Simulation summary

According to linear response in PBEsol, CaYIn (P63/mmc) has an electron-phonon coupling λ of 0.12. At the r2SCAN meta-GGA level, CdGa4As4Se (R3m) shows a lattice thermal conductivity in its best direction at 300 K by the Boltzmann equation in r2SCAN of 14.52 W/(m K). At the r²SCAN+rVV10 level, the (01-1) surface plane of Al2Sn4O10(O2) (P-1) shows a surface energy of 0.77 J/m². At the r2SCAN meta-GGA level, the (111) surface plane of MgAg5 (Cmmm) shows a work function of 4.12 eV. According to r2SCAN meta-GGA, the (001) surface plane of Cs4PaO5 (I4) has a surface energy of 0.28 J/m². At the r2SCAN meta-GGA level, Y3CuAl3Si2 (P-62m) shows a highest vibration at Γ, without the longitudinal shift of 312 cm⁻¹, a lowest optical vibration of 125 cm⁻¹ and a root-mean-square frequency of the vibrations of 215.5 cm⁻¹. According to r2SCAN meta-GGA, pseudocubic Si3P4 (P-43m) has a density of 2.63 g/cm³, an energy above competing phases of 31 meV/atom and a cohesive energy of 4.08 eV/atom. At the r2SCAN meta-GGA level, the (10-10) surface plane of La2Zn3Al6 (P-62m) (remark: perhaps lowered by a distortion) shows a surface energy of 1.34 J/m². At the Boltzmann equation in the hybrid HSE06 level, InF3 (R-3c) (remark: relaxed again to an a axis 6% longer than its try's) shows a share of the lattice thermal conductivity that is tunnelling between modes at 300 K by the Boltzmann equation in HSE06 of 12.70 %, a ratio of the best direction's lattice thermal conductivity to the worst's at 300 K by the Boltzmann equation in HSE06 of 1.34, a lattice thermal conductivity in its worst direction at 300 K by the Boltzmann equation in HSE06 of 2.61 W/(m K), a mean width of the phonons, as a share of their frequency, in HSE06 at 300 K of 4.9 % and a mean lattice thermal conductivity in HSE06 at 300 K of 2.9 W/(m K). According to r2SCAN meta-GGA, Y2ZrO5 (P21/c) has an electronic permittivity by r2SCAN of 4.21. According to Boltzmann equation in r²SCAN, with Ga's mass set to 27, ZnGaAsS (R3m) (temperature: 300, mass of: Ga, mass: 27.0) has a mean lattice thermal conductivity at 300 K by the Boltzmann equation in r2SCAN, with one element's mass changed of 20.24 W/(m K), a lattice thermal conductivity in its best direction at 300 K by the Boltzmann equation in r2SCAN, with one element's mass changed of 20.59 W/(m K), a lattice thermal conductivity in its worst direction at 300 K by the Boltzmann equation in r2SCAN, with one element's mass changed of 19.54 W/(m K), a ratio of the best direction's lattice thermal conductivity to the worst's at 300 K by the Boltzmann equation in r2SCAN, with one element's mass changed of 1.05, a mean lattice thermal conductivity with one isotope of each element at 300 K by the Boltzmann equation in r2SCAN, with one element's mass changed of 20.93 W/(m K) and a mean width of the phonons, as a share of their frequency, at 300 K by the Boltzmann equation in r2SCAN, with one element's mass changed of 1.04 %. According to r2SCAN meta-GGA, La2Cu5Ge3 (P4mm) (spin-orbit: if heavy) has a phonon-limited resistivity at 300 K along the best direction of 26.07 μΩ cm, a ratio of the highest to the lowest resistivity by direction of 1.11, a phonon-limited resistivity at 77 K by Ziman's formula in r2SCAN, with any correction for spin-orbit coupling of 5.55 μΩ cm, a rise of the phonon-limited resistivity with temperature at 300 K in r2SCAN, with any correction for spin-orbit coupling of 0.348 % per K, a Drude lifetime of the electrons at 300 K in r2SCAN, with any correction for spin-orbit coupling of 8.9 fs and a plasma energy in r2SCAN, with any correction for spin-orbit coupling of 4.44 eV. When Dy2O3 (Ia-3) is measured, the density is 8300 kg/m³. At the r²SCAN0 level, monoclinic Dy2O3 (C2/m) shows a density of 9.16 g/cm³ and an energy above competing phases of 29 meV/atom. At the phonons alone in PBEsol, with the spins held in order, at 300 K level, Fe13Si2 (P-1) shows a phonon-limited mean free path of electrons at 300 K of 5.4 nm and a phonon-limited resistivity at 300 K of 29.98 μΩ cm. At the Boltzmann equation in the hybrid HSE06 level, CrGeSbO6 (P42nm) shows a share of the lattice thermal conductivity that is tunnelling between modes at 300 K by the Boltzmann equation in HSE06 of 1.01 % and a mean width of the phonons, as a share of their frequency, in HSE06 at 300 K of 0.7 %. According to G0W0 with the Bethe-Salpeter equation (from r²SCAN), KTaOBr4 (C2) has a calculated optical gap by G0W0 and the Bethe-Salpeter equation of 3.21 eV, an energy of the lowest direct exciton by G0W0 and the Bethe-Salpeter equation of 3.22 eV and a calculated binding energy of the exciton that the optical gap counts of 1.15 eV. According to r2SCAN meta-GGA, CaHgZn2O4 (I-42m) has a volume of 14.3 Å³ per atom. According to r2SCAN meta-GGA, BaMg3GeN4 (P-1) has a calculated band gap of 2.96 eV. At the r2SCAN meta-GGA level, Fe6GaAl (Cmmm) shows a density of 7.42 g/cm³, an energy above competing phases of 7 meV/atom, a cohesive energy of 4.45 eV/atom and a states at Fermi level of 0.40 per eV per atom. At the r2SCAN meta-GGA level, AgV3O8 (P21/m) shows a density of 4.32 g/cm³, an energy above competing phases of -9 meV/atom and a cohesive energy of 5.53 eV/atom. According to r2SCAN meta-GGA, the (010) surface of BeB2C2 (Pmmn) has an ionization energy of 3.70 eV. According to r²SCAN+rVV10, ZnAlSbTe (R3m) has a calculated Kane energy of the transition across the least direct gap of 1.97 eV. According to r²SCAN+rVV10, Ac5GeTe4 (I4/m) has a least plasma energy over polarisations of 3.86 eV, a ratio of the second-greatest to the greatest of the three principal plasma energies of 0.90, a share of sunlight that a flat surface absorbs of 61 %, a transmittance of daylight through a film 200 nm thick of 1 %, a plasmonic quality −ε1/ε2 at 555 nm of 0.00 and a reflectance at 555 nm of 20 %. According to r2SCAN meta-GGA, double perovskite Mn2CrSbO6 has a density of 5.96 g/cm³, an energy above competing phases of 83 meV/atom and a cohesive energy of 4.87 eV/atom. At the r²SCAN+rVV10 level, monoclinic ZrO2 (P21/c) shows a magnetic moment of 0.00 μB per atom. According to r²SCAN+rVV10, the (110) surface of AgAlTe2 (I-42d) has an ionization energy of 5.63 eV. According to the bands' velocities (r²SCAN, with PBEsol's spin-orbit correction), La4Ir3Ge (Pmm2) has a plasma energy in r2SCAN, with any correction for spin-orbit coupling of 2.80 eV. At the r²SCAN+rVV10 level, Zr8C4N3 (P4332) shows a width of the hyperbolic range of photon energy of 0.00 eV, a chroma C* of 17, a lightness L* of 71, a redness a* of 15, a yellowness b* of 7 and a least plasma energy over polarisations of 2.61 eV. According to r2SCAN meta-GGA, Mn3Co20B6 (Fm-3m) has a bulk modulus of 204 GPa. At the r2SCAN meta-GGA level, V8Ga (I4/mmm) shows a volume of 13.6 Å³ per atom. At the r²SCAN, for the best-conducting or the mean polarisation level, La2Co2Br (P-6m2) (remark: above a zero of ε1 at 0.78 eV that is too damped to count) shows an energy of the lowest plasmon for the best-conducting or the mean polarisation of 10.16 eV. According to r²SCAN+U, Li4V7O12 (P-1) has a magnetic moment of 0.04 μB per atom.